[HISS] peroxy linkage formed by self-trapped holes (charge state +2) in an amorphous oxide of In and Ga in the atomic ratio 3:1, in a few-Å radius around an O site at the VB edge, original nearest neighbors Ga 2.03 Å, In 2.08 Å, In 2.08 Å (remark: a learned potential made the glass; not checked against measurements, and a related check on crystals missed; a single hole may be bound too weakly; one site in one model): effective correlation energy U = -0.70 eV
[HISS] an interstitial O2 molecule in amorphous In-Ga-Zn oxide (In:Ga:Zn = 1:1:2), at a site beside a void where it rests at charge 0 as a triplet O2 molecule, with O bonded to no metal, and O bonded to Zn at 2.46 Å (remark: a learned potential made the glass; not checked against measurements, and a related check on crystals missed; one site in one model): effective correlation energy U = 0.14 eV
[HISS] interstitial O2 in low-density a-InGaZnO4 (4.75 g/cm³), adjacent to a void, where the charge 0 state is a triplet O2 molecule with no metal bound to either O (remark: a learned potential made the glass; not checked against measurements, and a related check on crystals missed; one site in one model; includes a lasting rearrangement of the glass): effective correlation energy U = 0.88 eV
[TASK] V_C near the interface of SiO2 on the polar faces of 4H-SiC, SiO2/4H-SiC(000-1) (C face) interface 2, site in the 4H-SiC 0.6 Å from the interface, 4 Si neighbours (remark: one site in one model; the same calculation in HSE06 missed its lab check): effective Hubbard correlation energy U of the defect at charge -1 = 0.08 eV